Within r²SCAN, ThPaZr2Sb2 (I4mm) is found to have a calculated energy band gap of 0.0 eV. Mo5O14Cl2 (Cm) was studied in HSE06, where its calculated energy band gap equals 2.7 eV. Within r2SCAN+rVV10, LaCr₃As₃ (C2/c, no. 15) is found to have a calculated energy band gap of 0.0 eV. Within HSE06, NaIn₃Al₄Se₈ (P1, no. 1) is found to have a calculated energy band gap of 1.1 eV. GeW2O7 (P21) was studied in r2SCAN+U+rVV10, where its calculated energy band gap equals 0.8 eV. Within HSE06, Ga₂V₂S₅ (P-3m1, no. 164) is found to have a calculated energy band gap of 1.4 eV. KLiO₂ (Cmme, no. 67) was studied in r2SCANh, where its calculated energy band gap equals 5.0 eV. Within r2SCAN+rVV10, MnSi₂Bi (Cmcm, no. 63) is found to have a calculated energy band gap of 0.0 eV. Within r²SCAN, Cu5O4F (P1) is found to have a calculated energy band gap of 0.3 eV. NaCrP₂S₆ (Fdd2, no. 43) was studied in HSE06, where its calculated energy band gap equals 3.0 eV. SrLaCrTcO₆ (P2₁, no. 4) was studied in HSE06, where its calculated energy band gap equals 2.7 eV. KSrGd₂Y₃O₅Cl₆ (Cm, no. 8) was studied in HSE06, where its calculated energy band gap equals 0.9 eV. β-RhBi₂ was studied in r2SCAN+rVV10, where its calculated energy band gap equals 0.0 eV. As measured, RhBi2 (phase not stated) has a band gap of 0 eV (a metal, no gap). Hf₃Nb₂Fe₅Sb₅ (Imm2, no. 44) was studied in r²SCAN, where its calculated energy band gap equals 0.0 eV. AlNbMoO₇ (P2₁3, no. 198) was studied in HSE06+D3, where its calculated energy band gap equals 5.2 eV. Within r²SCAN, Ca₂MoCu (Pmc2₁, no. 26) is found to have a calculated energy band gap of 0.0 eV. CsK₄BaMg₈Ga₈(NO)F₄₈·2H₂O (P1, no. 1) was studied in GW (G₀W₀@HSE06), where its calculated energy band gap equals 7.3 eV. TeO2F2 (P21/c) was studied in HSE06, where its calculated energy band gap equals 4.1 eV. Within r2SCAN+rVV10, GaTaMoO₇ (P2₁/c, no. 14) (spin polarization neglected) is found to have a calculated energy band gap of 3.1 eV. Ba₄ZrIr₂O₁₂ (R-3m, no. 166) was studied in r²SCAN, where its calculated energy band gap equals 0.8 eV. Within HSE06, Rb₂LiNbO₄ (Cmc2₁, no. 36) is found to have a calculated energy band gap of 5.5 eV. Within r2SCANh, chalcopyrite silver indium sulfide is found to have a calculated energy band gap of 1.5 eV. Measurements on it find a band gap of 1.9 eV (chalcopyrite, direct, at unspecified low temperature, electroreflectance). Within r2SCAN+rVV10, YZn3GaBi4 (P21/c) is found to have a calculated energy band gap of 0.0 eV. Within r2SCAN+U, Ca₄TiO₅ (I-4, no. 82) is found to have a calculated energy band gap of 1.2 eV. Within r2SCAN+rVV10, Zn3HfS5 (Pmn21) is found to have a calculated energy band gap of 1.2 eV. Within r2SCAN+U, YPtCrO₅ (P2₁/c, no. 14) is found to have a calculated energy band gap of 1.8 eV. Cd₄As₂IF (I-42m, no. 121) was studied in r2SCAN+rVV10, where its calculated energy band gap equals 0.5 eV. Within r2SCAN+rVV10, PdTe₄ (P-3m1, no. 164) is found to have a calculated energy band gap of 0.0 eV. LaZrO₂ (C2/m, no. 12) was studied in r²SCAN, where its calculated energy band gap equals 0.0 eV. Within r²SCAN, YZn₂MoO₆ (Pca2₁, no. 29) is found to have a calculated energy band gap of 1.0 eV. Within HSE06, NaMgIrH₆ (R-3m, no. 166) is found to have a calculated energy band gap of 4.7 eV. Ru2CuSn (P21/m) (no spin) was studied in r²SCAN, where its calculated energy band gap equals 0.0 eV.